Relaxed structures from a DFT study of these cases:
- an O vacancy with added NH near the interface of amorphous HfO2 on amorphous SiO2
- an O vacancy near the interface of amorphous HfO2 on amorphous SiO2

They can include metastable forms and reference structures, such as a clean host or a free molecule. Learned potentials proposed many of the starting structures, and made any amorphous part.

A periodic cell (HHf40NO149Si35), relaxed in r2SCAN:
226
Lattice="11 0 0 0 11 0 0 0 24.3671" pbc="T T T"
O 7.03 3.641 0.095
Hf 8.024 7.346 0.136
Si 8.03 2.343 0.178
Hf 3.246 10.712 0.276
O 0.789 8.597 0.486
O 1.169 3.27 0.568
O 7.077 1.193 0.893
Hf 4.325 7.57 0.94
O 9.339 2.796 1.065
Hf 10.599 4.659 1.143
Hf 10.782 10.196 1.247
O 1.517 0.232 1.337
O 8.713 5.725 1.316
O 6.244 8.021 1.266
O 9.05 8.655 1.443
Hf 7.332 10.076 1.52
O 3.933 0.831 1.883
O 3.396 9.242 1.902
O 9.14 0.158 1.99
Hf 2.227 2.132 2.081
O 0.55 5.969 2.345
O 4.195 3.284 2.381
O 3.394 6.681 2.491
Hf 5.677 1.891 2.601
O 7.412 2.912 2.911
O 5.848 10.769 2.873
Hf 7.816 4.896 2.998
O 0.22 9.082 2.997
O 0.298 1.743 3.055
Hf 9.313 1.911 3.119
O 9.803 4.163 3.215
O 1.833 3.75 3.333
Hf 1.666 7.631 3.291
O 5.87 5.404 3.435
O 7.662 9.249 3.371
Hf 9.384 8.267 3.539
Hf 3.687 10.466 3.529
Hf 3.811 4.911 3.56
O 2.6 1.094 3.979
O 8.229 6.632 4.013
O 8.279 0.613 4.389
Hf 0.333 5.051 4.367
O 2.747 8.812 4.512
O 5.444 1.673 4.556
O 2.18 6.036 4.642
O 10.906 7.108 4.598
Hf 6.684 10.215 4.843
Hf 1.131 2.042 5.04
O 9.984 2.407 5.223
O 4.692 10.252 5.209
O 3.898 3.91 5.306
O 7.565 4.426 5.258
Hf 6.544 6.311 5.333
O 6.157 8.272 5.328
O 9.31 8.966 5.476
O 4.547 6.327 5.632
O 0.319 0.218 5.66
O 1.27 3.931 5.794
Hf 9.256 0.381 6.14
O 10.102 5.294 6.107
Hf 4.478 2.175 6.235
Hf 4.181 8.424 6.177
Hf 8.899 3.679 6.496
Hf 9.909 7.304 6.517
O 2.446 1.683 6.646
Hf 2.797 5.238 6.59
O 7.374 10.644 6.696
O 7.87 6.685 6.946
O 8.41 1.856 7.189
O 0.597 8.135 7.226
O 2.928 9.835 7.221
Hf 0.995 10.143 7.183
O 5.936 2.883 7.433
O 4.936 0.588 7.476
O 3.202 7.074 7.514
O 9.969 10.375 7.79
O 3.412 3.764 7.943
O 5.15 8.765 7.914
O 0.045 3.01 8.049
O 1.244 5.565 7.965
Hf 6.794 0.997 8.203
O 8.678 4.239 8.491
O 5.652 5.7 8.487
Hf 1.873 2.297 8.553
O 1.15 0.387 8.772
Hf 7.705 6.088 8.875
O 9.711 6.648 8.909
Hf 1.735 7.383 8.965
Hf 4.037 10.482 8.951
Hf 10.799 4.667 9.138
Hf 5.082 3.858 9.197
Hf 4.817 7.457 9.374
O 3.539 1.496 9.513
O 8.503 0.96 9.613
O 3.148 8.75 9.587
O 6.076 10.512 9.576
O 0.436 8.893 9.746
O 6.902 7.628 9.814
Hf 10.233 10.718 9.767
O 6.223 2.265 9.894
O 3.275 6.279 10.051
O 1.393 3.571 10.276
O 7.044 4.659 10.443
O 0.758 6.156 10.442
Hf 8.165 2.755 10.5
O 9.042 9.274 10.65
O 9.868 3.813 10.846
Hf 10.314 7.595 10.863
N 4.105 3.85 11.002
Hf 7.044 9.414 10.954
O 10.789 1.039 11.089
H 6.789 4.985 11.315
O 5.069 8.438 11.279
O 3.884 10.732 11.281
Hf 4.121 1.864 11.5
Hf 2.597 5.106 11.505
O 8.807 6.604 11.796
Hf 0.257 2.732 11.892
Si 4.131 9.426 12.193
O 7.294 10.886 12.2
O 2.31 1.956 12.389
O 7.996 2.381 12.385
O 0.295 7.749 12.538
O 5.503 1.714 12.886
O 7.177 8.22 12.935
Si 7.034 1.231 13.039
O 0.973 4.408 13.04
O 2.842 8.802 12.951
O 3.408 5.991 13.111
Si 8.285 7.035 13.244
O 5.141 9.796 13.445
O 0.24 1.987 13.784
Si 1.751 1.479 13.879
O 7.601 5.814 14.047
O 1.86 10.909 14.016
Si 10.985 7.578 14.101
Si 6.121 8.719 14.132
O 9.37 7.741 14.22
Si 2.202 9.391 14.333
O 9.606 4.224 14.364
Si 4.284 6.099 14.443
Si 0.209 4.601 14.498
O 5.334 7.362 14.458
O 7.446 0.975 14.583
O 5.026 4.658 14.646
O 0.387 6.18 14.773
O 2.743 2.17 14.929
O 0.847 8.703 14.857
Si 8.312 4.833 15.141
O 7.054 9.423 15.253
O 3.27 9.302 15.54
O 7.191 3.817 15.742
Si 7.676 10.878 15.724
O 0.677 3.903 15.882
O 3.502 6.34 15.862
Si 5.577 3.903 15.976
O 4.946 2.429 16.232
O 9.232 10.902 16.206
Si 3.4 1.99 16.392
O 8.877 5.699 16.384
O 0.34 1.417 16.838
O 3.153 0.505 16.942
Si 3.369 9.921 17.023
O 6.867 0.276 17.059
Si 0.918 2.931 17.144
O 5.05 4.751 17.272
Si 4.29 6.196 17.277
Si 10.039 0.624 17.422
O 2.52 2.916 17.391
O 5.524 7.229 17.462
O 4.834 9.73 17.599
Si 8.946 5.739 17.988
O 2.406 9.112 18.035
O 9.178 1.749 18.237
Si 6.184 10.338 18.162
O 0.205 3.402 18.524
O 10.309 6.461 18.455
O 3.24 6.551 18.455
O 8.749 4.268 18.604
O 7.772 6.574 18.635
O 7.061 9.038 18.568
O 10.403 10.521 18.555
Si 6.516 7.519 18.703
Si 9.701 3.061 19.04
Si 2.632 7.918 19.114
O 5.947 0.218 19.48
Si 10.69 7.182 19.848
O 1.23 7.573 19.756
O 5.841 7.18 20.131
Si 9.9 10.157 20.057
O 9.865 8.547 20.17
O 3.597 8.44 20.326
O 8.433 10.751 20.388
Si 7.013 0.469 20.657
O 9.635 2.886 20.659
O 7.185 2.059 20.793
O 10.447 6.133 21.07
O 10.931 10.841 21.118
Si 4.679 7.572 21.175
Si 8.328 2.84 21.62
O 3.908 6.269 21.752
O 7.766 4.3 22.015
O 6.351 10.916 22.01
O 5.4 8.459 22.342
O 1.022 7.494 22.528
Si 0.416 0.277 22.59
O 0.959 1.825 22.601
Si 10.651 6.564 22.623
O 5.173 4.193 22.705
O 2.574 4.073 22.791
Si 3.848 5.114 22.907
O 1.729 10.244 22.95
O 8.558 2.038 23.029
Si 6.111 9.735 23.049
O 9.403 7.427 23.128
Si 6.663 4.598 23.177
Si 1.925 2.773 23.525
Si 1.61 8.618 23.487
O 6.738 6.131 23.599
O 10.822 5.344 23.68
O 7.486 9.354 23.834
O 10.401 10.924 23.767
O 3.185 8.562 23.86
O 3.027 1.76 24.158
O 3.903 5.881 24.325
O 5.195 10.299 24.268

A periodic cell (HHf40NO149Si35, charge +1, net moment 1 μB), relaxed in r2SCAN:
226
Lattice="11 0 0 0 11 0 0 0 24.3671" pbc="T T T"
O 7.042 3.712 0.052
Hf 8.04 7.377 0.133
Si 7.992 2.391 0.168
Hf 3.321 10.777 0.22
O 1.199 3.287 0.558
O 0.825 8.732 0.586
O 7.023 1.281 0.921
Hf 4.338 7.61 0.893
O 9.306 2.819 1.067
Hf 10.598 4.629 1.14
O 6.25 8.03 1.208
O 1.638 0.281 1.282
O 9.044 8.733 1.397
Hf 10.82 10.403 1.37
O 8.713 5.851 1.478
Hf 7.263 10.109 1.468
O 3.988 0.914 1.863
O 3.457 9.301 1.862
O 9.016 0.162 1.977
Hf 2.236 2.128 2.054
O 0.644 5.893 2.281
O 4.162 3.395 2.507
O 3.435 6.723 2.466
Hf 5.654 1.974 2.687
O 0.164 1.444 2.925
O 5.832 10.818 2.922
O 7.372 3.039 2.963
O 0.191 9.154 3.009
Hf 9.232 1.906 3.089
O 9.809 4.146 3.221
Hf 7.896 4.993 3.179
Hf 1.616 7.649 3.196
O 7.532 9.151 3.29
O 1.533 3.501 3.398
Hf 9.326 8.299 3.403
Hf 3.716 10.479 3.485
O 5.969 5.517 3.613
Hf 3.994 5.099 3.651
O 2.548 1.039 3.914
Hf 0.377 5.007 4.325
O 8.332 6.677 4.323
O 8.163 0.615 4.351
O 10.904 7.118 4.405
O 2.746 8.777 4.447
O 5.364 1.72 4.63
O 2.182 6.003 4.586
Hf 6.664 10.118 4.83
Hf 1.109 1.998 4.964
O 9.981 2.347 5.17
O 4.675 10.199 5.208
O 3.88 3.907 5.315
O 9.257 9.11 5.31
O 7.622 4.431 5.447
O 6.138 8.193 5.429
O 4.473 6.308 5.557
O 0.274 0.185 5.672
Hf 6.538 6.24 5.66
O 1.267 3.888 5.818
O 10.168 5.311 6.034
Hf 9.193 0.365 6.056
Hf 4.11 8.38 6.09
Hf 9.816 7.318 6.212
Hf 4.449 2.223 6.325
O 2.425 1.656 6.599
Hf 9.065 3.636 6.565
Hf 2.75 5.182 6.561
O 7.287 10.663 6.69
O 8.365 1.847 7.146
O 8.031 6.798 7.051
O 0.446 8.071 7.124
Hf 0.809 10.114 7.224
O 2.757 9.727 7.315
O 3.152 7.043 7.442
O 4.872 0.576 7.519
O 5.91 2.882 7.628
O 9.791 10.352 7.76
O 3.417 3.713 7.927
O 5.066 8.771 7.869
O -0.001 3.069 8.015
O 1.246 5.534 8.008
O 5.807 5.789 8.074
Hf 6.768 0.968 8.203
Hf 1.813 2.286 8.457
O 8.785 4.247 8.509
O 0.897 0.489 8.7
Hf 1.653 7.439 8.765
Hf 7.774 6.052 8.935
Hf 4.006 10.322 8.887
Hf 5.087 4.037 9.221
Hf 10.826 4.67 9.226
O 9.772 6.528 9.225
Hf 4.885 7.379 9.308
O 3.325 1.292 9.498
O 8.409 1.149 9.639
O 3.167 8.508 9.646
O 0.397 8.975 9.587
O 6.077 10.453 9.575
Hf 10.087 10.818 9.73
O 6.926 7.63 9.786
O 3.779 5.831 9.932
O 5.941 2.214 10.131
O 6.853 4.637 10.187
O 1.431 3.57 10.258
Hf 8.008 2.954 10.536
O 1.025 6.303 10.462
O 9.032 9.312 10.678
O 9.871 3.72 10.894
Hf 10.385 7.697 10.88
Hf 7.022 9.355 10.973
N 3.878 3.637 11.057
O 10.761 0.93 11.166
Hf 4.215 1.608 11.268
O 5.111 8.305 11.295
O 3.9 10.555 11.266
Hf 2.553 5.191 11.499
Hf 0.337 2.629 11.857
O 8.932 6.654 11.857
O 7.191 10.96 12.134
Si 4.165 9.274 12.208
O 2.379 1.762 12.286
O 7.842 2.489 12.431
O 0.346 7.863 12.568
O 1.052 4.378 12.953
O 3.518 5.958 13.039
O 7.253 8.236 12.974
O 2.896 8.687 13.008
Si 7.096 1.227 13.082
O 5.439 1.651 13.096
Si 8.373 7.055 13.296
O 5.186 9.738 13.425
Si 1.857 1.387 13.801
O 0.37 1.984 13.769
H 5.039 1.924 13.938
O 1.856 10.821 14.022
O 7.704 5.843 14.123
Si 0.041 7.584 14.122
Si 6.172 8.693 14.161
O 9.655 4.151 14.268
O 9.437 7.784 14.285
Si 0.254 4.546 14.413
Si 4.35 6.067 14.412
Si 2.263 9.327 14.376
O 5.394 7.326 14.464
O 7.517 0.936 14.598
O 5.09 4.625 14.619
O 0.42 6.127 14.657
O 2.918 2.07 14.811
O 0.952 8.608 14.958
Si 8.421 4.784 15.132
O 7.077 9.415 15.29
O 3.378 9.313 15.539
O 7.251 3.823 15.752
O 0.739 3.87 15.796
O 3.501 6.294 15.789
Si 7.736 10.849 15.772
Si 5.64 3.928 15.986
O 5.002 2.435 16.181
O 9.289 10.889 16.239
Si 3.443 1.982 16.345
O 9.13 5.52 16.379
O 0.381 1.422 16.839
O 3.152 0.52 16.922
Si 3.401 9.938 17.025
O 6.923 0.287 17.085
Si 0.946 2.946 17.1
O 5.072 4.785 17.249
Si 4.228 6.193 17.245
O 2.561 2.946 17.293
Si 10.082 0.646 17.451
O 5.371 7.309 17.484
O 4.855 9.813 17.619
Si 8.991 5.736 17.968
O 2.42 9.098 17.984
O 9.218 1.804 18.216
Si 6.214 10.366 18.194
O 7.684 6.557 18.29
O 3.12 6.492 18.384
O 0.235 3.455 18.468
O 10.273 6.55 18.499
Si 6.488 7.516 18.64
O 7.053 9.035 18.575
O 10.436 10.571 18.609
O 8.784 4.329 18.718
Si 9.75 3.097 19.051
Si 2.631 7.902 19.068
O 5.965 0.26 19.494
O 1.243 7.646 19.785
Si 10.704 7.24 19.889
O 5.934 7.121 20.11
Si 9.907 10.201 20.104
O 3.69 8.41 20.197
O 9.87 8.592 20.222
O 8.428 10.781 20.39
Si 7.026 0.525 20.669
O 9.7 2.872 20.667
O 7.222 2.112 20.771
O 10.498 6.172 21.097
Si 4.741 7.572 21.11
O 10.904 10.887 21.185
Si 8.373 2.869 21.613
O 3.929 6.307 21.706
O 7.825 4.34 21.982
O 6.354 10.99 22.025
O 5.417 8.514 22.264
Si 0.425 0.341 22.638
O 0.987 1.88 22.593
O 5.209 4.244 22.64
O 1.034 7.521 22.635
Si 10.665 6.593 22.657
O 2.595 4.128 22.769
Si 3.882 5.155 22.864
O 8.548 2.062 23.029
Si 6.147 9.755 23.01
O 1.731 10.297 22.967
Si 6.698 4.649 23.12
O 9.424 7.47 23.136
Si 1.967 2.821 23.501
O 6.785 6.181 23.538
Si 1.599 8.691 23.558
O 10.769 5.345 23.696
O 3.199 8.629 23.843
O 7.518 9.367 23.786
O 10.443 0.041 23.856
O 3.093 1.817 24.106
O 3.942 5.923 24.28
O 5.278 10.296 24.289

A periodic cell (HHf40NO149Si35, charge +1, net moment 1 μB), relaxed in r2SCAN:
226
Lattice="11 0 0 0 11 0 0 0 24.3671" pbc="T T T"
O 7.032 3.634 0.103
Hf 8.03 7.342 0.122
Si 8.039 2.34 0.17
Hf 3.244 10.702 0.263
O 0.79 8.592 0.481
O 1.177 3.269 0.574
O 7.083 1.189 0.89
Hf 4.335 7.564 0.926
O 9.35 2.792 1.058
Hf 10.608 4.66 1.136
Hf 10.788 10.191 1.24
O 8.723 5.724 1.312
O 6.252 8.02 1.267
O 1.529 0.223 1.353
O 9.055 8.65 1.441
Hf 7.336 10.063 1.51
O 3.937 0.828 1.875
O 3.388 9.226 1.903
O 9.146 0.155 1.99
Hf 2.235 2.127 2.071
O 4.204 3.286 2.385
O 0.564 5.965 2.352
O 3.412 6.666 2.487
Hf 5.693 1.886 2.551
O 7.422 2.916 2.901
O 5.853 10.757 2.857
Hf 7.824 4.899 2.983
O 0.234 9.075 2.992
O 0.309 1.735 3.058
Hf 9.322 1.911 3.104
O 9.808 4.164 3.216
Hf 1.688 7.63 3.272
O 1.832 3.727 3.363
O 5.878 5.41 3.439
O 7.674 9.251 3.374
Hf 9.396 8.269 3.53
Hf 3.7 10.463 3.512
Hf 3.831 4.911 3.569
O 2.649 1.113 4.005
O 8.241 6.632 4.013
O 8.293 0.621 4.389
Hf 0.339 5.057 4.365
O 5.503 1.654 4.518
O 2.767 8.805 4.511
O 2.192 6.034 4.641
O 10.918 7.112 4.603
Hf 6.698 10.23 4.829
Hf 1.147 2.071 5.019
O 9.988 2.422 5.231
O 4.701 10.272 5.205
O 3.899 3.894 5.33
O 7.552 4.431 5.259
Hf 6.556 6.321 5.324
O 6.162 8.285 5.332
O 9.328 8.973 5.477
O 0.326 0.243 5.635
O 4.555 6.324 5.633
O 1.268 3.944 5.817
Hf 9.268 0.416 6.137
Hf 4.473 2.107 6.142
O 10.105 5.298 6.11
Hf 4.193 8.428 6.161
Hf 8.891 3.697 6.476
Hf 9.925 7.318 6.5
Hf 2.798 5.246 6.588
O 2.45 1.693 6.655
O 7.395 10.647 6.694
O 7.887 6.687 6.953
Hf 1.021 10.171 7.145
O 8.395 1.879 7.195
O 0.6 8.167 7.239
O 2.946 9.835 7.182
O 5.884 2.883 7.381
O 4.931 0.593 7.474
O 3.224 7.075 7.536
O 10.021 10.434 7.795
O 5.144 8.793 7.919
O 3.376 3.812 8.005
O 1.234 5.595 7.966
O 0.074 2.99 8.112
Hf 6.797 0.976 8.197
O 8.695 4.244 8.491
O 5.661 5.681 8.477
Hf 1.898 2.296 8.561
O 1.272 0.346 8.781
Hf 7.719 6.101 8.883
Hf 4.007 10.49 8.921
O 9.719 6.65 8.95
Hf 1.726 7.403 8.963
Hf 5.113 3.827 9.089
Hf 10.807 4.681 9.135
Hf 4.803 7.46 9.354
O 3.609 1.57 9.549
O 8.509 0.932 9.611
O 3.135 8.766 9.57
O 6.042 10.537 9.595
O 6.287 2.31 9.828
O 6.886 7.641 9.795
O 0.43 8.888 9.789
Hf 10.254 10.705 9.771
O 3.259 6.314 10.097
O 1.461 3.6 10.331
Hf 8.209 2.759 10.452
O 7.038 4.668 10.456
O 0.757 6.158 10.461
O 9.038 9.28 10.661
O 9.899 3.838 10.842
Hf 10.293 7.597 10.889
O 10.827 1.076 11.032
N 4.016 3.842 11.003
Hf 7.029 9.42 10.95
H 6.946 5.047 11.339
O 5.046 8.442 11.265
O 3.82 10.719 11.297
Hf 2.458 5.22 11.549
Hf 4.072 1.774 11.556
O 8.768 6.604 11.789
Hf 0.259 2.741 11.906
Si 4.103 9.403 12.196
O 7.285 10.89 12.195
O 8.039 2.38 12.343
O 2.287 1.943 12.432
O 0.304 7.665 12.56
O 5.535 1.76 12.835
O 7.154 8.229 12.925
Si 7.069 1.252 13.016
O 2.823 8.778 12.966
O 0.941 4.436 13.058
O 3.406 5.983 13.117
Si 8.255 7.038 13.243
O 5.119 9.808 13.429
O 0.205 2.001 13.792
Si 1.699 1.452 13.914
O 7.575 5.815 14.043
O 1.766 10.876 13.976
Si 10.963 7.552 14.126
Si 6.107 8.738 14.126
O 9.35 7.745 14.205
Si 2.168 9.382 14.342
O 9.576 4.225 14.387
O 5.316 7.38 14.448
Si 0.174 4.595 14.531
Si 4.282 6.109 14.462
O 7.447 1.002 14.566
O 5.012 4.663 14.651
O 0.35 6.168 14.828
O 0.828 8.677 14.873
O 2.718 2.097 14.959
Si 8.281 4.845 15.155
O 7.047 9.449 15.228
O 3.244 9.347 15.538
O 7.169 3.819 15.746
Si 7.671 10.9 15.711
O 0.666 3.876 15.887
O 3.504 6.357 15.877
Si 5.557 3.899 15.983
O 4.932 2.42 16.216
O 9.226 10.911 16.193
Si 3.395 1.975 16.423
O 8.827 5.731 16.39
O 0.345 1.399 16.845
O 6.851 0.287 17.042
O 3.171 0.505 17.014
Si 3.371 9.919 17.041
Si 0.913 2.915 17.16
O 5.02 4.733 17.28
Si 4.297 6.194 17.294
Si 10.034 0.611 17.422
O 2.517 2.921 17.399
O 5.559 7.195 17.457
O 4.849 9.693 17.571
Si 8.937 5.738 17.995
O 2.411 9.105 18.044
Si 6.19 10.326 18.14
O 9.173 1.736 18.233
O 10.311 6.447 18.447
O 0.2 3.387 18.535
O 3.261 6.56 18.476
O 7.087 9.034 18.528
O 10.389 10.502 18.55
O 8.744 4.252 18.574
O 7.784 6.564 18.692
Si 6.534 7.521 18.705
Si 9.691 3.051 19.035
Si 2.632 7.918 19.132
O 5.944 0.191 19.466
Si 10.687 7.169 19.842
O 1.225 7.561 19.753
O 5.837 7.222 20.129
Si 9.891 10.142 20.056
O 9.861 8.532 20.169
O 3.579 8.446 20.355
O 8.425 10.735 20.391
Si 7.002 0.451 20.649
O 9.618 2.881 20.653
O 7.17 2.042 20.79
O 10.448 6.118 21.064
O 10.923 10.831 21.116
Si 4.674 7.575 21.182
Si 8.312 2.828 21.612
O 3.917 6.256 21.742
O 7.753 4.288 22.015
O 6.333 10.899 22.001
O 5.395 8.439 22.369
O 1.027 7.486 22.522
Si 0.413 0.276 22.582
O 0.956 1.823 22.6
Si 10.658 6.555 22.613
O 5.168 4.18 22.719
O 2.57 4.07 22.788
Si 3.846 5.108 22.902
O 1.727 10.243 22.949
O 8.554 2.029 23.022
O 9.41 7.419 23.122
Si 6.108 9.726 23.05
Si 6.658 4.589 23.181
Si 1.923 2.77 23.52
Si 1.609 8.613 23.479
O 6.737 6.121 23.61
O 10.831 5.34 23.678
O 7.49 9.351 23.829
O 10.405 10.927 23.77
O 3.184 8.564 23.858
O 3.022 1.755 24.161
O 3.897 5.882 24.317
O 5.199 10.292 24.279

A periodic cell (HHf40NO149Si35, charge +1, net moment 1 μB), relaxed in r2SCAN:
226
Lattice="11 0 0 0 11 0 0 0 24.3671" pbc="T T T"
O 7.035 3.65 0.077
Hf 8.014 7.354 0.133
Si 8.029 2.35 0.162
Hf 3.247 10.721 0.261
O 0.79 8.602 0.49
O 1.161 3.282 0.572
O 7.076 1.206 0.889
Hf 4.321 7.577 0.93
O 9.339 2.801 1.05
Hf 10.589 4.668 1.139
Hf 10.782 10.206 1.246
O 1.519 0.237 1.33
O 8.704 5.745 1.327
O 6.238 8.032 1.254
O 9.045 8.665 1.443
Hf 7.335 10.092 1.519
O 3.94 0.845 1.869
O 3.405 9.257 1.885
O 9.136 0.166 1.99
Hf 2.227 2.133 2.068
O 0.565 5.962 2.342
O 4.191 3.304 2.384
O 3.393 6.695 2.487
Hf 5.677 1.912 2.597
O 7.41 2.934 2.903
O 5.854 10.795 2.881
O 0.293 1.741 3.043
Hf 7.812 4.917 3.01
O 0.217 9.095 2.996
Hf 9.314 1.927 3.104
O 9.801 4.175 3.211
Hf 1.655 7.637 3.281
O 1.824 3.721 3.37
O 5.868 5.427 3.443
O 7.653 9.258 3.372
Hf 9.38 8.28 3.534
Hf 3.695 10.476 3.511
Hf 3.826 4.939 3.557
O 2.599 1.09 3.959
O 8.229 6.646 4.046
O 8.275 0.636 4.389
Hf 0.344 5.057 4.364
O 2.755 8.817 4.496
O 5.45 1.71 4.567
O 2.183 6.045 4.64
O 10.905 7.119 4.582
Hf 6.69 10.229 4.847
Hf 1.153 2.072 5.013
O 10 2.429 5.215
O 4.699 10.265 5.199
O 3.93 3.947 5.317
O 7.544 4.431 5.264
Hf 6.55 6.326 5.365
O 6.169 8.289 5.352
O 9.311 8.986 5.474
O 4.537 6.362 5.619
O 0.33 0.249 5.659
O 1.29 3.947 5.816
Hf 9.267 0.417 6.125
O 10.117 5.304 6.085
Hf 4.175 8.437 6.138
Hf 4.518 2.229 6.244
Hf 8.905 3.7 6.475
Hf 9.883 7.306 6.504
O 2.504 1.72 6.619
Hf 2.812 5.256 6.59
O 7.377 10.676 6.711
O 7.885 6.667 6.965
O 8.432 1.876 7.197
O 0.581 8.132 7.227
O 2.912 9.863 7.183
Hf 0.967 10.143 7.166
O 4.965 0.641 7.471
O 6.014 2.911 7.513
O 3.204 7.104 7.522
O 9.948 10.402 7.789
O 5.127 8.816 7.893
O 3.47 3.787 7.953
O 1.264 5.576 7.98
O 0.101 3.001 8.09
Hf 6.835 0.987 8.224
O 8.804 4.293 8.44
O 5.632 5.784 8.401
Hf 1.923 2.307 8.51
O 1.147 0.404 8.725
Hf 7.687 6.064 8.931
O 9.713 6.678 8.937
Hf 1.729 7.415 8.945
Hf 4.023 10.481 8.87
Hf 10.805 4.673 9.124
Hf 5.219 3.901 9.16
Hf 4.818 7.488 9.342
O 3.502 1.451 9.533
O 3.138 8.79 9.581
O 6.075 10.502 9.557
O 8.499 1.067 9.659
O 0.415 8.924 9.737
O 6.893 7.677 9.786
Hf 10.227 10.769 9.758
O 6.077 2.185 10.057
O 3.275 6.335 10.095
O 6.954 4.569 10.191
O 1.483 3.615 10.315
O 0.757 6.172 10.437
Hf 8.095 2.882 10.547
O 9.034 9.341 10.698
O 9.911 3.758 10.846
Hf 10.273 7.63 10.817
Hf 7.019 9.43 10.946
N 3.983 3.843 10.966
O 10.917 0.983 11.109
O 5.067 8.429 11.297
Hf 4.266 1.764 11.439
O 3.93 10.73 11.383
Hf 2.441 5.214 11.49
O 8.764 6.573 11.701
Hf 0.334 2.69 11.876
Si 4.136 9.385 12.236
O 7.095 10.947 12.198
O 2.425 1.959 12.367
O 8.017 2.407 12.431
O 0.299 7.639 12.497
O 7.169 8.178 12.925
O 5.517 1.945 13.001
O 0.989 4.438 13.041
O 2.825 8.744 12.951
Si 7.019 1.294 13.073
O 3.5 5.897 13.103
Si 8.255 6.951 13.164
O 5.108 9.712 13.537
Si 1.878 1.49 13.849
O 0.361 1.994 13.782
H 5.138 3.93 13.869
O 7.591 5.717 13.988
O 2.008 10.923 14.04
Si 10.968 7.546 14.058
O 9.348 7.628 14.154
Si 6.167 8.678 14.154
Si 2.177 9.371 14.319
O 9.66 4.225 14.419
Si 4.299 6.117 14.444
Si 0.261 4.612 14.522
O 5.411 7.282 14.518
O 7.447 0.955 14.596
O 5.029 4.504 14.658
O 0.439 6.197 14.8
O 0.755 8.763 14.759
O 2.861 2.197 14.915
Si 8.346 4.837 15.137
O 7.119 9.384 15.249
O 3.197 9.154 15.555
O 7.235 3.777 15.742
Si 7.721 10.849 15.723
O 0.764 3.909 15.89
O 3.564 6.205 15.873
Si 5.673 3.769 16.119
O 9.281 10.892 16.179
O 5.003 2.33 16.316
Si 3.421 1.924 16.402
O 8.811 5.757 16.374
O 0.375 1.413 16.818
O 3.136 0.427 16.873
Si 3.371 9.847 17
O 6.921 0.232 17.065
Si 0.957 2.915 17.15
O 5.104 4.708 17.285
Si 4.327 6.155 17.318
Si 10.078 0.612 17.405
O 2.565 2.859 17.404
O 5.557 7.176 17.486
O 4.868 9.698 17.506
Si 8.956 5.743 17.982
O 2.436 9.074 18.057
Si 6.193 10.301 18.145
O 9.21 1.737 18.209
O 10.322 6.458 18.439
O 0.239 3.387 18.523
O 8.78 4.242 18.519
O 3.253 6.509 18.456
O 10.44 10.514 18.54
O 7.057 9.003 18.582
O 7.789 6.536 18.693
Si 6.535 7.485 18.747
Si 9.724 3.049 19.019
Si 2.648 7.882 19.137
O 5.933 0.192 19.451
Si 10.696 7.17 19.845
O 1.248 7.522 19.761
Si 9.913 10.158 20.04
O 9.889 8.547 20.146
O 5.842 7.139 20.157
O 3.62 8.418 20.326
O 8.433 10.741 20.33
Si 7.013 0.453 20.622
O 9.624 2.897 20.634
O 7.186 2.044 20.752
O 10.431 6.131 21.066
O 10.92 10.851 21.114
Si 4.687 7.557 21.203
Si 8.313 2.836 21.596
O 3.893 6.266 21.765
O 7.74 4.294 21.981
O 6.364 10.898 21.977
O 5.411 8.452 22.353
O 1.004 7.505 22.522
Si 0.406 0.283 22.589
O 0.944 1.832 22.601
Si 10.635 6.573 22.62
O 5.163 4.191 22.703
O 2.559 4.079 22.79
Si 3.838 5.107 22.919
O 1.719 10.25 22.945
O 8.546 2.04 23.007
Si 6.118 9.743 23.043
O 9.388 7.441 23.118
Si 6.657 4.601 23.16
Si 1.909 2.781 23.525
Si 1.602 8.623 23.485
O 6.741 6.134 23.581
O 10.804 5.354 23.677
O 3.18 8.564 23.846
O 7.489 9.37 23.837
O 10.391 10.927 23.765
O 3.015 1.772 24.158
O 5.192 10.323 24.244
O 3.901 5.876 24.334
